Calculated properties

r2SCAN shifted to the HSE06 gap run on Sr6CdZr(BO3)6 in R-3 finished: onset of direct absorption at 1 per μm = 6.11 eV, calculated onset above band gap = 0.19 eV, onset of direct absorption at 10 per μm = 6.21 eV, direct absorption at 589 nm = 0.00 per μm, efficiency of an ideal solar cell 0.5 μm thick by direct absorption = 0.0 %
r2SCAN meta-GGA run on Nb₆GaSn in Amm2, No. 38 finished: field gradient Vzz (Ga) = 1.77 ×10²¹ V/m², field gradient's asymmetry (Ga) = 0.05, quadrupole coupling size (Ga) = 7.32 MHz, highest NQR line (Ga) = 3.66 MHz, field gradient Vzz (Sn) = -0.99 ×10²¹ V/m², field gradient's asymmetry (Sn) = 0.56
r2SCAN meta-GGA run on La₃Mg₄Al₂ in C2/m, No. 12 finished: interband ε2 (3 eV) = 8.8, interband ε2 (5 eV) = 5.4
r2SCAN meta-GGA run on La₅Pb₃C in P6₃/mcm, No. 193 finished: calculated band gap = 0.00 eV